diamond cubic Si in Fd-3m, Au on Si's site next to Sb on Si's site, net spin 1 μB at charge +1 and 2 μB at charge 0; HISS (remark: the spin is unsure; this method missed its lab check); donor level (+1/0) above Ev: 0.37 eV; donor level (+1/0) below Ec: 1.05 eV
WCl6 adsorbed on the clean Co(0001) surface, adsorbed as the whole molecule, 1.19 per square nanometre; vdW-DF2 (remark: partly dissociated, with a bond stretched by over 18%; at best metastable, as a reacted form is lower in r2SCAN+rVV10); d_min(Cl_ads-Co_surf): 2.48 Å